DFT results

We ran HSE06+D3(BJ)//r2SCAN+rVV10 on a single Ru adatom on bare InAs(110) (remark: the same calculation in r2SCAN+rVV10 missed its lab check on metal adatoms; the adatom is metastable, as it's lower once it enters or rearranges the surface; functionals disagree on its spin) and found that its atomic adsorption energy with respect to the isolated atom (negative means binding) is -2.746 eV.
We ran HSE06 on r2SCAN geometries on an In atom (neighbours O at 2.05, 2.13, 2.14, 2.21, 2.34 and 2.41 Å; nearest metal In at 3.09 Å; 5.46 Å from the defect) at an O vacancy (charge +1; the missing O was bonded to 2 In and 1 Ga; nearest metals Ga at 1.9 Å, In at 2.1 Å, In at 2.7 Å, Ga at 3.5 Å and Ga at 3.5 Å) in non-crystalline In-Ga oxide of metal composition In:Ga = 1:2 (remark: a learned potential made the glass; this form is never the stable one in HSE06) and found that its s-like net spin within the atom's PAW radius is 0.001 electrons, its p component of the local spin magnetization in the PAW sphere is 0.001 electrons and its d-projected spin population within the atomic PAW sphere is 0.001 electrons.
We ran r2SCAN-D4//ωB97X-D3(BJ) on the gas-phase dissociative ionization e⁻ + GeMe2(NMe2) → GeMe(NMe2)⁺ + CH3 + 2 e⁻ (remark: not checked against measurements) and found that its thermodynamic threshold energy at 0 K is 9.13 eV.
We ran HSE06 on r2SCAN+rVV10 geometries on Pca2₁ ZrO2 with 6.25% Zn on cation sites, compensated by vacancies on 3.12% of O sites (zero pressure, single Zr30Zn2O62 SQS realization, uniform (no nucleation or domain walls) switching through the tetragonal phase) and found that its calculated band gap (at the transition state) is 5.20 eV.
We ran r2SCAN+rVV10 on one N2 molecule in amorphous AlN (at one cell's lowest site, centred 2.19 Å from the nearest atom of the undisturbed glass, closest contact N to N 2.27 Å) (remark: not checked against measurements; a learned potential made the glass; for the intact gas, which may also react with the glass; the gas is partly an ion, which semilocal DFT favours) and found that its incorporation energy relative to the isolated gas species (negative if bound) is 3.02 eV and its ZPE correction to E_sol is 0.08 eV.
When the reaction O-H* + Si(nPr)Cl3 → O-Si(nPr)Cl2* + HCl (Si(nPr)Cl3 = trichloro(propyl)silane) on model SiOCH: methylated a-SiO2, 2.8 Si-CH3 nm⁻², 1.4 OH nm⁻² (1.45 nm² of surface per supercell) is calculated with ωB97M-V//r2SCAN+rVV10 (remark: r2SCAN+rVV10 missed its lab check on barriers; one patch of a glass that a learned potential made; the slab may have a lower form), the reaction barrier from the adsorbed state is 1.09 eV and the apparent barrier (transition state vs. separated reactants) is 0.39 eV.
When the Al_Ga–V_O pair in InGaZnO4 (P2/m) (no cation disorder, O site with first shell of 1 Ga + 3 In at mean distance 2.15 Å, net spin moment 0 μB in charge state +2 and 1 μB in charge state +1) is calculated with HISS (remark: one charge is never the lowest (negative U); the pair isn't bound at some charges; such values missed their lab check), the vertical optical ionization energy, electron to the conduction band, initial charge state +1 is 1.59 eV and the classical (Franck-Condon) emission energy for radiative hole capture at charge +1 is 2.46 eV.
We ran RPBE on r2SCAN geometries on Ta_Cu in CuAl2 (I4/mcm) (rich limits from the elemental reference phases or the onset of spontaneous vacancy formation, neglecting secondary compound phases) (remark: not checked against measurements) and found that its solution energy of Ta under Cu-rich conditions, relative to bulk Ta is 1.81 eV and its solution energy of Ta under Al-rich conditions, relative to bulk Ta is 1.36 eV.